Computed values

* amorphous TiO2-GeO2-HfO2 (21 mol% GeO2 and 6 mol% HfO2, balance TiO2): r2SCAN (remark: a learned potential made the glass) total dielectric constant (electronic + ionic) 21.4